compound & symmetry & system & functional & remark & result & observed \\
\hline
Ag3Co3Sn2 & R3m & no spin & LDA & - & density of electronic states g(E) within roughly 0.4 eV on either side of the Fermi level 1.025 states/eV per atom & - \\
Ti3C2Ge & P63/mmc & -1.5% biaxial strain in the (0001) plane & PBEsol & - & density of electronic states g(E) within roughly 0.4 eV on either side of the Fermi level 0.306 states/eV per atom; E$_{strain}$ 7.410 meV atom⁻¹; average in-plane stress (σ$_{xx}$ + σ$_{yy}$)/2 (tensile > 0) -6.655 GPa & - \\
TiHf$_2$NbO$_8$ & P2 & -1.5% uniaxial strain parallel to [010] & vdW-DF-cx & doubtful: the average over energy may be far from the value at the Fermi level itself, and can even change the other way & density of electronic states g(E) within roughly 0.4 eV on either side of the Fermi level 0.332 states/eV per atom; spin polarization P close to the Fermi level 49.84 % & - \\
WMoTe$_4$ & Pm & ε$_{biax}$ = -3% in the (001) plane & r2SCAN+rVV10 & - & density of electronic states g(E) within roughly 0.4 eV on either side of the Fermi level 0.258 states/eV per atom & - \\
Ti$_4$PtNi$_3$Si$_4$ & Pm & ε$_{biax}$ = -2.4% in the (001) plane & r2SCAN & doubtful: the average over energy may be far from the value at the Fermi level itself, and can even change the other way & density of electronic states g(E) within roughly 0.4 eV on either side of the Fermi level 0.433 states/eV per atom & - \\
Zr4Se3Te5 & Pm & on the lattice of Mo4Se3Te5 & rev-vdW-DF2 & doubtful & density of electronic states g(E) within roughly 0.4 eV on either side of the Fermi level 0.841 states/eV per atom & - \\
Mn3NiCu2Al6 & P2/m & - & SCAN & - & density of electronic states g(E) within roughly 0.4 eV on either side of the Fermi level 0.396 states/eV per atom; spin polarization P close to the Fermi level -2.77 %; maximum local spin moment 2.732 Bohr magnetons & - \\
molybdenum monocarbide (MoC) & P3m1 & - & PBE & doubtful: the average over energy may be far from the value at the Fermi level itself, and can even change the other way & density of electronic states g(E) within roughly 0.4 eV on either side of the Fermi level 0.433 states/eV per atom & - \\
Co8SiGe3 & Imm2 & - & LDA & - & density of electronic states g(E) within roughly 0.4 eV on either side of the Fermi level 1.162 states/eV per atom & - \\
Pt$_8$Al$_2$Te & P4/mmm & keeping the Pt$_8$In$_2$Te lattice & LDA & - & density of electronic states g(E) within roughly 0.4 eV on either side of the Fermi level 0.488 states/eV per atom & - \\
Nb$_3$MoS$_7$Se & P3m1 & ε$_{biax}$ = +0.5% in the (0001) plane & PBE+D3(BJ) & doubtful & density of electronic states g(E) within roughly 0.4 eV on either side of the Fermi level 0.538 states/eV per atom & - \\
ScB$_5$N$_6$ & P$\bar{6}$m2 & - & LDA & - & density of electronic states g(E) within roughly 0.4 eV on either side of the Fermi level 0.091 states/eV per atom & - \\
CuV2S4 & Fd-3m & - & vdW-DF-cx & - & density of electronic states g(E) within roughly 0.4 eV on either side of the Fermi level 0.814 states/eV per atom; spin polarization P close to the Fermi level 66.62 %; maximum local spin moment 1.360 Bohr magnetons & - \\
Co$_6$ZrSiGe$_5$ & P$\bar{6}$m2 & +1% uniaxial strain parallel to [1$\bar{1}$00] & PBEsol & - & density of electronic states g(E) within roughly 0.4 eV on either side of the Fermi level 0.718 states/eV per atom; E$_{strain}$ 1.039 meV atom⁻¹; uniaxial stress (tension positive) 2.794 GPa & - \\
Ti$_2$RuAl$_3$ & I$\bar{4}$m2 & ε$_{biax}$ = +2.4% in the (001) plane & r2SCAN & - & density of electronic states g(E) within roughly 0.4 eV on either side of the Fermi level 0.505 states/eV per atom & - \\
chromium antimonide (CrSb) & Cmcm & - & PBEsol & - & density of electronic states g(E) within roughly 0.4 eV on either side of the Fermi level 0.601 states/eV per atom; spin polarization P close to the Fermi level 26.97 %; maximum local spin moment 2.631 Bohr magnetons; relative energy E$_{rel}$ (reference: P63/mmc structure) -0.14 meV atom⁻¹ & CrSb (P63/mmc): ordered moment = 2.7 μB (for Cr, 298 K, neutron diffraction) \\